Calculated properties

Formula, Symmetry, Method, Density of states within about 0.2 eV of the Fermi energy [states/eV per atom]
S3 Te1, No. 167, r2SCAN, 0.573